1. LaGaSe2 [Pmc21]: r2SCAN meta-GGA hole mass (harmonic mean over directions) 0.403 m_e